DFT results

Task: estimate the r2SCAN + spin-orbit coupling result for holes in AgAlSnS4 [Imma] (remark: The undoped crystal's own electrons and holes change the coefficient by 10 μV/K or more up to 10¹⁹ per cm³ at 900 K, and the second set's often at heavier doping and lower temperature too. Those values hang on the gap, and on giving electrons and holes the same relaxation time. r2SCAN usually makes a gap too narrow. HSE06 gives these bands a gap of 1.41 eV).
Answer: thermopower at 300 K for a doping level of 1e+18 cm⁻³ 681 μV K⁻¹, thermopower at 300 K for a doping level of 1e+19 cm⁻³ 482 μV K⁻¹, thermopower at 300 K for a doping level of 1e+20 cm⁻³ 286 μV K⁻¹ and thermopower at 300 K for a doping level of 1e+21 cm⁻³ 102 μV K⁻¹

Q: What does HSE06 + spin-orbit coupling give for p-type carriers in tetragonal CaAgBiF6 [P42nm] (remark: The holes are so heavy that they may hop rather than move in bands, which the calculation assumes)?
A: The thermopower at 300 K for a doping level of 1e+18 cm⁻³ is 788 μV K⁻¹, the thermopower at 300 K for a doping level of 1e+19 cm⁻³ is 590 μV K⁻¹, the thermopower at 300 K for a doping level of 1e+20 cm⁻³ is 392 μV K⁻¹ and the thermopower at 300 K for a doping level of 1e+21 cm⁻³ is 195 μV K⁻¹.